monoclinic K2MgPd3F12 (space group C2/m) by r2SCAN => E_f -2.21 eV per atom
monoclinic Mg2In3Bi2 (space group C2/m) by r²SCAN+rVV10 => ρ 7.18 g/cm^3